Calculated properties

- KSbN2O8 [R-3, rhombohedral], +1.5% biaxial strain in the (0001) plane: PBE+D3(BJ) calculated E_g (direct) 2.167 eV